Computed values

Calculations on the reaction Ru(dmbd)(CO)* → Ru(CO)* + dmbd* on Ru(10-11) (dmbd: 2,3-dimethylbutadiene) with rev-vdW-DF2 (remark: this method missed its lab check; close to its periodic image, so may depend on the cell's size; a much lower path may exist; no saddle, and the path may rise further) yield a peak energy of the proposed reaction pathway with respect to the adsorbed reactant of 1.06 eV.

With r²SCAN+rVV10//rev-vdW-DF2, we obtain for the elementary step AlHCl₂* + * → AlHCl* + Cl* on Mo(110) (remark: the same calculation in rev-vdW-DF2 missed its lab check; no saddle was found on the path) a peak energy of the proposed reaction pathway with respect to the adsorbed reactant of 0.00 eV and an apparent barrier along the proposed path, referenced to the gas-phase reactant of -2.93 eV.